cubic Au$_{3}$Sn (Fm$\bar{3}$m, cubic); HSE06 hybrid DFT; average DOS within approximately ±0.2 eV of the Fermi level: 0.195 states/eV per atom
CrMnPt6 (P4/mmm), +1% biaxial strain in the (110) plane; DFT (PBEsol); calculated energy band gap: 0.00 eV
orthorhombic TiHf$_{2}$VO$_{8}$ (C222, orthorhombic), -2% equibiaxial strain in (100); HSE12; maximum atom-resolved spin moment: 0.875 Bohr magnetons
β1-Cu$_{3}$Al, [111] axis strained uniaxially by -0.5%; EAM (force field); average volume per atom: 11.2 A^3/atom
cubic Ta$_{4}$CoRh (F$\bar{4}$3m, cubic); DFT (PBEsol) (remark: not the ground state; doubtful); average DOS within approximately ±0.2 eV of the Fermi level: 0.607 states/eV per atom; Hill shear modulus: 72.93 GPa; Young's modulus E in the Hill approximation: 193.3 GPa; elastic modulus C$_{11}$: 243.5 GPa; elastic modulus C$_{12}$: 155.1 GPa; elastic modulus C$_{44}$: 102.0 GPa
tetragonal Ta$_{4}$VWMn$_{2}$ (P4/mmm, tetragonal), +1% equibiaxial strain in (001); PET-MAD-S 1.6 (machine-learned potential); average volume per atom: 15.5 A^3/atom
trigonal Rh$_{3}$Zn$_{2}$As (P$\bar{3}$m1, trigonal); r2SCAN meta-GGA; average DOS within approximately ±0.2 eV of the Fermi level: 0.394 states/eV per atom
hexagonal Sc$_{2}$SnO (P6$_{3}$/mmc, hexagonal); MACE-MPA-0 (machine-learned potential) (remark: without LO-TO splitting); highest Γ-point phonon frequency: 320 1/cm
Nb2WSi3C6 (P3m1); DFT (PBEsol); average volume per atom: 11.9 A^3/atom
trigonal NaCrSe$_{2}$ (P$\bar{3}$m1, trigonal); DFT (PBEsol); incompressibility: 53 GPa
monoclinic Mg$_{2}$Cu$_{4}$SiGeS$_{6}$Se$_{2}$ (Cm, monoclinic), external pressure of 10 GPa; DSH; calculated E$_{g}$^dir: 2.970 eV
orthorhombic CuAlS$_{2}$ (Pmn2$_{1}$, orthorhombic); HSEsol; strong optical absorption onset E$_{onset}$ at 10 μm⁻¹: 3.269 eV; reflectance at 589 nm: 21.01 %; refractive index at 589 nm: 2.691; Im(ñ) at 589 nm: 0.070; refractive index at 193 nm: 2.622 [experiment: CuAlS2 (chalcopyrite, I-42d): refractive index 2.4]